{"formula": "KNaTeS2", "sg": "Cmc21", "xc": "r2SCAN+rVV10", "magnetization M [μB/atom]": 0.00}